DFT results

compound  space group  system  method  remark  result
tetragonal CoFe3(212) surface  P4/mmm, tetragonal  -  DFT (r2SCAN)  -  E_surf 2.8 J/m2
Ti3Zn2  I4/mmm  -  DFT (r2SCAN)  -  formation enthalpy -0.2 eV/atom
sulvanite-type copper tantalum telluride  -  -  hybrid DFT (HSE06)  -  theoretical Eg (direct) 2.28 eV
rhombohedral AsS3Y4  R-3m, rhombohedral  -  DFT (r2SCAN)  -  shear modulus G 52 GPa; modulus of elasticity 131 GPa
tetragonal Cu4Pd  P4_2/m, tetragonal  -  DFT (r2SCAN)  -  net magnetization 0.0 Bohr magnetons per atom
kieserite (MgSO4·H2O)  -  -  r2SCAN+rVV10  -  net magnetization 0.0 Bohr magnetons per atom
Ruddlesden-Popper Mo2O7Sr3  I4/mmm, tetragonal  u: 3.7, double counting: following, bands: r2scan, kelvin: 600  r2SCAN+DMFT at 600 K with U = 3.7 eV  -  proportion of states on the magnetic ions at the poorer edge of the DMFT band gap, defined as 0 if the gap is absent or set by a broad band 0.00 %
tetragonal BaK2O7Sb2  I4/mmm, tetragonal  -  DFT (r2SCAN)  -  D_calc 5.38 g/cm³; E_hull (compound itself excluded from the hull) 44 meV/atom; cohesive energy 4.37 eV/atom
monoclinic CeGe5Ru  C2/m, monoclinic  -  DFT (r2SCAN)  -  D_calc 7.32 g/cm³; E_hull (compound itself excluded from the hull) 159 meV/atom; cohesive energy 4.52 eV/atom; total density of states (TDOS) at EF 0.45 per eV per atom
γ-copper(I) iodide  F-43m, cubic  -  AFQMC on cohesion (against r2SCAN)  -  cohesive energy correction ΔE_coh from AFQMC 0.10 eV/atom
C15 LaRu2  Fd-3m, cubic  -  DFT (r2SCAN)  the crystal is unstable  energy of decomposition with release of solid lanthanum 0.30 eV per La atom
tetragonal Al3Fe4(001) surface  I4/mmm, tetragonal  -  DFT (r2SCAN)  -  E_surf 1.3 J/m2